DFT results

* Pd6Zn2Si in P-62m, No. 189: r²SCAN Pd 4d contribution to N(E_F) in states per eV per Pd atom 0.25, Zn 3d contribution to N(E_F) in states per eV per Zn atom 0.010, Si 3p contribution to N(E_F) in states per eV per Si atom 0.42
* BaNiGe in Pnma, No. 62: r²SCAN Ba 5d contribution to N(E_F) in states per eV per Ba atom 0.44, Ni 3d contribution to N(E_F) in states per eV per Ni atom 0.73, Ge 4s contribution to N(E_F) in states per eV per Ge atom 0.025, Ge 4p contribution to N(E_F) in states per eV per Ge atom 0.63
* CaRhSi2 in Pnma, No. 62: r²SCAN Ca 3d contribution to N(E_F) in states per eV per Ca atom 0.30, Rh 4d contribution to N(E_F) in states per eV per Rh atom 0.61, Si 3p contribution to N(E_F) in states per eV per Si atom 0.35
* Ba5Rh2Zn5 in C2/m, No. 12: r²SCAN Ba 5d contribution to N(E_F) in states per eV per Ba atom 0.75, Rh 4d contribution to N(E_F) in states per eV per Rh atom 0.32, Zn 3d contribution to N(E_F) in states per eV per Zn atom 0.006
* Pa4NpO10 in R-3m, No. 166: r²SCAN Pa 6d contribution to N(E_F) in states per eV per Pa atom 0.045, Pa 5f contribution to N(E_F) in states per eV per Pa atom 1.19, Np 6d contribution to N(E_F) in states per eV per Np atom 0.026, Np 5f contribution to N(E_F) in states per eV per Np atom 0.26, O 2p contribution to N(E_F) in states per eV per O atom 0.017
* Ca2Ag2Zn in P4/mbm: r²SCAN Ca 3d contribution to N(E_F) in states per eV per Ca atom 0.50, Ag 4d contribution to N(E_F) in states per eV per Ag atom 0.029, Zn 3d contribution to N(E_F) in states per eV per Zn atom 0.004
* Y2Zn4Al3 in Cmce, No. 64: r²SCAN Y 4d contribution to N(E_F) in states per eV per Y atom 1.11, Zn 3d contribution to N(E_F) in states per eV per Zn atom 0.014, Al 3p contribution to N(E_F) in states per eV per Al atom 0.30
* Ca2AuN in Cmcm, No. 63: r²SCAN Ca 3d contribution to N(E_F) in states per eV per Ca atom 0.040, Au 5d contribution to N(E_F) in states per eV per Au atom 0.010, N 2p contribution to N(E_F) in states per eV per N atom 0.069
* Y7NBr12 in R-3, No. 148: r2SCAN+rVV10 Y 4d contribution to N(E_F) in states per eV per Y atom 0.84, N 2p contribution to N(E_F) in states per eV per N atom 0.012, Br 4p contribution to N(E_F) in states per eV per Br atom 0.045
* Co3B in Cmcm, No. 63: r²SCAN Co 3d contribution to N(E_F) in states per eV per Co atom 0.94, B 2p contribution to N(E_F) in states per eV per B atom 0.16
* Ti2Pd3 in Cmcm, No. 63: r²SCAN Ti 3d contribution to N(E_F) in states per eV per Ti atom 1.06, Pd 4d contribution to N(E_F) in states per eV per Pd atom 0.17
* SrMg4ZnIn2 in R-3m, No. 166: r²SCAN Sr 4d contribution to N(E_F) in states per eV per Sr atom 0.58, Zn 3d contribution to N(E_F) in states per eV per Zn atom 0.005, In 5s contribution to N(E_F) in states per eV per In atom 0.025, In 5p contribution to N(E_F) in states per eV per In atom 0.39
* NbFe2Ni in P4/mmm, No. 123: r²SCAN Nb 4d contribution to N(E_F) in states per eV per Nb atom 0.26, Fe 3d contribution to N(E_F) in states per eV per Fe atom 0.58, Ni 3d contribution to N(E_F) in states per eV per Ni atom 0.29
* BaAuSe3 in P21/m: r2SCAN+rVV10 Ba 5d contribution to N(E_F) in states per eV per Ba atom 0.019, Au 5d contribution to N(E_F) in states per eV per Au atom 0.11, Se 4p contribution to N(E_F) in states per eV per Se atom 0.12
* RuPd3Al4 in P4/mmm, No. 123: r²SCAN Ru 4d contribution to N(E_F) in states per eV per Ru atom 0.36, Pd 4d contribution to N(E_F) in states per eV per Pd atom 0.22, Al 3p contribution to N(E_F) in states per eV per Al atom 0.24
* Rb(O2)2 in Cmce: r²SCAN O 2p contribution to N(E_F) in states per eV per O atom 0.48